First-principles data

At the PET-OMat-S (machine-learned potential) level, the RuCoCu2(11-20) surface (P3m1) (t_film = 7.7 Å) shows a surface formation energy of 2.09 J/m2.
At the PBE level, the (010) surface of TaWMo (Cmmm) (6.8 Å film) shows an E_vac − EF of 4.70 eV.
At the PBEsol level, VW (Cmmm) (remark: doubtful) shows a density of states within about 0.4 eV of the Fermi energy of 0.831 states/eV per atom.
At the PBEsol level, a 2D form of SnHfO3 (R-3) (layer count 1) shows an ionization potential of 5.46 eV.
At the r2SCAN level, a Sb-on-Bi substitution (SbBi) in BiPd (P63/mmc) (with 12.5% antimony) shows a unit-cell parameter a of 4.238 Å, a c lattice constant of 5.763 Å, a ⟨d⟩ from the doped site to its 6 NNs of 2.740 Å and a volume change per atom of -1.099 %.
According to PBEsol, PbSnPCl (R3m) has a unit-cell parameter a of 4.128 Å and a c lattice constant of 21.25 Å.
At the r2SCAN+D3(BJ)-ATM level, a 2D form of WVS4 (C2/m) (number of layers: 3) shows a density of states within about 0.2 eV of the Fermi energy of 0.436 states/eV per atom.
According to PBEsol, the (10-10) face of zirconium(III) nitride (ZrN) (P63/mmc) (t_film = 8.2 Å) (remark: doubtful: it includes the strain energy of another functional's geometry) has a surface formation energy of 2.37 J/m2.